Simulation summary

crystal; system; theory; remark; bond dissociation energy at 0 K [eV]
gas-phase dissociation SiH3(tBu) → SiH3 + tBu; -; ωB97M-V//ωB97X-D3(BJ); not checked against measurements; 3.38
gas-phase dissociation GaH2(NEt2) → GaH(NEt2) + H; -; ωB97M-V//ωB97X-D3(BJ); not checked against measurements; 3.47
gas-phase dissociation GaMe(OH2) → GaMe + H2O; -; B2GP-PLYP-D3(BJ)//ωB97X-D3(BJ); not checked against measurements; 0.20
gas-phase dissociation SnCl3(NHtBu) → SnCl3 + NHtBu; -; B2GP-PLYP-D3(BJ)//ωB97X-D3(BJ); not checked against measurements; 2.92
splitting of a free C2H5I molecule into neutral CH3CHI and H fragments; parent molecule: iodoethane; PBE0-D3(BJ)//ωB97X-D3(BJ); not checked against measurements; 4.01
Li + Br dissociation channel of the isolated LiBr molecule; -; CCSD(T)//ωB97X-D3(BJ); not checked against measurements; 4.20
splitting of a free GeCl2(CO) molecule into neutral GeCl(CO) and Cl fragments; -; PBE0-D3(BJ)//ωB97X-D3(BJ); not checked against measurements; 3.61
gas-phase dissociation RuCpCl(CO) → RuCp(CO) + Cl; -; r2SCAN-D4//ωB97X-D3(BJ); not checked against measurements; 4.14